We ran RPBE ΔSCF on r2SCAN+rVV10 geometries on a surface Mo atom (bonded to O and 10 Mo, and to N of the adsorbate; 1.0 Å below the adsorbate-free surface's top heavy atom) beside intact adsorbed aniline on Mo(110), with half a layer of O in threefold hollows (2×1) (coverage 0.89 per nm²) (remark: its lab check passed, but had no case like this) and found that its E_B(Mo 3d5/2) (E_F = 0, calibrated to one experimental line) is 228.07 eV and its ΔBE(Mo 3d5/2) vs. the substrate peak is 0.17 eV.